r2SCAN+rVV10 gives SnN2Se2 [C2/m] an average on-site IFC (Sn) of 164 N/m, an average on-site IFC (N) of 796 N/m and an average on-site IFC (Se) of 105 N/m. r2SCAN+rVV10 predicts that rhombohedral perovskite cesium germanium bromide has an average on-site IFC (Cs) of 13 N/m, an average on-site IFC (Ge) of 90 N/m and an average on-site IFC (Br) of 42 N/m. r²SCAN gives Ca2ScTaO6 [P2_1/c] an average on-site IFC (Ca) of 121 N/m, an average on-site IFC (Sc) of 264 N/m, an average on-site IFC (Ta) of 495 N/m and an average on-site IFC (O) of 195 N/m. r²SCAN predicts that germanium dioxide [Pna2_1] has an average on-site IFC (Ge) of 610 N/m and an average on-site IFC (O) of 315 N/m.